Computed values

| compound | case | theory | remark | result |
|---|---|---|---|---|
| B–Ne pair (neutral atoms, isolated) | lowest electronic state found, unrestricted calculation | scalar-relativistic ωB97M-V | unlike r2SCAN's | excess of α over β electrons at an interatomic distance of 0.05 Å 1; excess of α over β electrons at an interatomic distance of 0.15 Å 1; excess of α over β electrons at an interatomic distance of 0.35 Å 1 |
| Ru–Pt pair (neutral atoms, isolated) | lowest electronic state found, unrestricted calculation | scalar-relativistic ωB97M-V | unlike r2SCAN's | excess of α over β electrons at an interatomic distance of 0.45 Å 0.00; excess of α over β electrons at an interatomic distance of 1.8 Å 2 |
| Mo–Au pair (neutral atoms, isolated) | lowest electronic state found, unrestricted calculation | scalar-relativistic r²SCAN | - | excess of α over β electrons at an interatomic distance of 0.35 Å 1; excess of α over β electrons at an interatomic distance of 0.4 Å 3; excess of α over β electrons at an interatomic distance of 0.45 Å 3; excess of α over β electrons at an interatomic distance of 0.5 Å 3; excess of α over β electrons at an interatomic distance of 0.6 Å 3; excess of α over β electrons at an interatomic distance of 0.7 Å 5 |
| Kr–Pd pair (neutral atoms, isolated) | lowest electronic state found, unrestricted calculation | scalar-relativistic PBE0 | unlike r2SCAN's | excess of α over β electrons at an interatomic distance of 0.4 Å 2 |
| Co–Zn pair (neutral atoms, isolated) | lowest electronic state found, unrestricted calculation | scalar-relativistic MP2 | less sure, as one determinant describes the pair poorly; unlike r2SCAN's | excess of α over β electrons at an interatomic distance of 1.3 Å 3 |
| an isolated pair of neutral Cr and Kr atoms | lowest electronic state found, spin-unrestricted | scalar-relativistic r²SCAN | - | excess of α over β electrons at an interatomic distance of 2.2 Å 6; excess of α over β electrons at an interatomic distance of 2.4 Å 6; excess of α over β electrons at an interatomic distance of 2.6 Å 6; excess of α over β electrons at an interatomic distance of 2.8 Å 6; excess of α over β electrons at an interatomic distance of 3 Å 6 |
| P–Ru pair (neutral atoms, isolated) | lowest electronic state found, unrestricted calculation | scalar-relativistic r²SCAN | - | excess of α over β electrons at an interatomic distance of 0.2 Å 1; excess of α over β electrons at an interatomic distance of 0.25 Å 1; excess of α over β electrons at an interatomic distance of 0.3 Å 1; excess of α over β electrons at an interatomic distance of 0.35 Å 3; excess of α over β electrons at an interatomic distance of 0.4 Å 3; excess of α over β electrons at an interatomic distance of 0.45 Å 3 |
| an isolated pair of neutral Si and Pd atoms | lowest electronic state found, spin-unrestricted | scalar-relativistic r²SCAN | - | excess of α over β electrons at an interatomic distance of 1.1 Å 2; excess of α over β electrons at an interatomic distance of 1.2 Å 2; excess of α over β electrons at an interatomic distance of 1.3 Å 2; excess of α over β electrons at an interatomic distance of 1.4 Å 0.00; excess of α over β electrons at an interatomic distance of 1.5 Å 0.00; excess of α over β electrons at an interatomic distance of 1.6 Å 0.00 |